GaPtTi [P6₃/mmc], Ta at the Ti position (Ta(Ti)), substituted fraction x = 1/12; r2SCAN-L (remark: doubtful: it includes the strain energy of another functional's geometry); substitutional energy 0.9 eV
ordered BeSe₀.₂₅Te₀.₇₅ [P4̄m2], P at the Te position (P(Te)) (site 1 of 2), substituted fraction x = 1/24; r2SCAN meta-GGA; substitutional energy 1.1 eV
Sn₂CdPbSe₄ [P1̄], In at the Pb position (In(Pb)), substituted fraction x = 1/4; HSE06 hybrid DFT; substitutional energy 0.5 eV
Sc₄As₃Te [P6₃/mmc], Pb at the As position (Pb(As)) (site 1 of 2), substituted fraction x = 1/18; DFT (PBEsol); substitutional energy 2.6 eV